Calculations on Zr2HgGa (space group P4/mmm) with PET-OMat-S (machine-learned potential) yield a G_VRH of 37.76 GPa, a Young's modulus E in the Hill approximation of 100.7 GPa, an elastic constant C11 of 131.0 GPa, an elastic constant C12 of 80.47 GPa, an elastic constant C13 of 87.58 GPa and an elastic constant C33 of 133.4 GPa.